Calculations on acetone adsorbed on TiN(111), with a full layer of O in the places of the next N, and H on one O in three (molecular adsorption, coverage 1.08 nm⁻²) with vdW-DF2 (remark: not checked against measurements; an idealized termination) yield an adsorption energy E_ads (negative = exothermic) of -0.60 eV.

With PBEsol, we obtain for C in an interstitial site of the (114) symmetric tilt grain boundary about [1-10] in C11b WSi2 (areal solute density 1/0.82 nm⁻²) (remark: not checked against measurements) a Rice-Wang change in work of separation per solute atom, solute at its most stable site on either fracture surface (negative if embrittling) of -1.44 eV.

With r²SCAN with half a core hole, we obtain for an O atom (neighbours In at 2.11 Å (which has 6 O), In at 2.17 Å (6 O), In at 2.17 Å (6 O)) in non-crystalline In-Ga oxide of metal composition In:Ga = 3:1 (pristine structure from quench run 4, 1 eV line broadening, absolute energy scale set by the measured peak of ZnO) (remark: such values missed their lab check; a learned potential made the glass) a leading-edge position of the O K-edge XAS at σ_abs = 0.25 Mb of 531.36 eV, a centroid energy of the O K-edge absorption spectrum between 528 and 548 eV of 538.23 eV, an O K-edge XAS peak position (1st of 2 peaks) of 533.3 eV and an energy of the 2nd of 2 peaks in the O K-edge XANES of 538.2 eV.

With LDA on r²SCAN+rVV10 geometries, we obtain for the Zn_Li defect at the (11-20) 180° domain wall in R3c LiNbO3 (Y-wall geometry, charge state +1, defect at (0.25, 0.25, 0.25) in the paraelectric parent's rhombohedral setting, one defect per 82 Å² of wall area) (remark: not checked against measurements; uncorrected for its images' field, which can attract the wall) a binding energy between defect and domain wall, Eb > 0 for attraction of 0.005 eV and an absolute value of the defect energy difference between the two domains of 0.004 eV.